Simulation summary

Ca₂NiPt₃Sb₄ [P4̄m2] by hybrid DFT (HSE06) => calculated band gap 0.00 eV